Computed values

| crystal | symmetry | functional | Cu 3d electron count per atom (filled states) | centroid of the occupied Cu 3d PDOS (E_F = 0) [eV] | Fe 3d electron count per atom (filled states) | centroid of the occupied Fe 3d PDOS (E_F = 0) [eV] | P 3p electron count per atom (filled states) | centroid of the occupied P 3p PDOS (E_F = 0) [eV] |
|---|---|---|---|---|---|---|---|---|
| CuFe2O2(PO4)2 | P21/c | r2SCAN+U | 9.0 | -2.76 | 5.6 | -5.79 | 1.0 | -5.31 |